formula; symmetry; case; theory; remark; result; experiment
Pd₉Zr₂Y; P4/mmm; -; r2SCAN+rVV10+SOC; -; mean density of states in a window of roughly ±0.4 eV centred on EF 0.135 states/eV per atom; -
IrMnHf₂; P4/mmm; (110) surface, slab thickness = 11.2 Å; r2SCAN meta-GGA; -; workfunction 4.22 eV; -
NbTiHf₂N₄; R3m; (112̄0) surface, slab thickness = 6.2 Å; HSE06 hybrid DFT; -; mean density of states in a window of roughly ±0.2 eV centred on EF 0.268 states/eV per atom; -
caesium graphite; P6/mmm; -; PET-OMat-S (machine-learned potential); -; heat of formation -0.17 eV/atom; CsC8 (phase not stated): formation enthalpy -84.5 kJ/mol, or -0.0973 eV/atom (from graphite and excess metal)
CuPd₃O₆; Cmmm; neutral copper interstitial (Cuᵢ), 30 atoms per supercell; r2SCAN meta-GGA; -; maximum host-atom displacement 1.119 Å; -
Pt₂Mo; Immm; (110) surface, slab thickness = 11.3 Å; r2SCAN+SOC; -; workfunction 5.29 eV; -
CaYZn4; Immm; (100) surface, 4.4 Å film; HSE06 hybrid DFT; doubtful: it includes the strain energy of another functional's geometry; E_surf 0.96 J m-2; -
Zn₄Pd₂Pt₃; P3̄m1; neutral palladium vacancy defect (Vac_Pd), 36 atoms per supercell; HSE03; -; mean density of states in a window of roughly ±0.4 eV centred on EF 0.248 states/eV per atom; -
KNaPH; P3m1; -; MACE-MPA-0 (machine-learned potential); -; heat of formation -0.36 eV/atom; -
selenium monosulfide; P2₁2₁2₁; phosphorus substitutional on sulfur (P_S) (site 2 of 2), site fraction 1/16; HSE06+D3(BJ); -; substitutional energy 0.94 eV; -
Ca₈Sr₄Ba; C2/m; (110) surface, slab thickness = 5.2 Å; HSE12; doubtful: it includes the strain energy of another functional's geometry; E_surf 0.42 J m-2; -
Os₂LaB₂; Fddd; neutral lanthanum-on-osmium antisite defect (La_Os), 30 atoms per supercell, pure elements as reference; MACE-MPA-0 (machine-learned potential); -; formation energy 1.88 eV; -
Sr4SbTe2Cl; I4/mmm; (100) surface, 6.5 Å film; HSE06 hybrid DFT; -; calculated band gap 2.13 eV; -
YCuSi; P4/nmm; Pb substituting for Si, 1 in 8; HSE06 hybrid DFT; -; mean density of states in a window of roughly ±0.4 eV centred on EF 0.247 states/eV per atom; -
GeBiTe3; P-31m; Sn substituting for Bi, 1 in 6; PET-OMAD-S+D3(BJ) (machine-learned potential); -; substitutional energy -0.02 eV; -
TaHf₃S₂Se₆; P2/m; -; HISS+SOC; -; mean density of states in a window of roughly ±0.4 eV centred on EF 0.217 states/eV per atom; -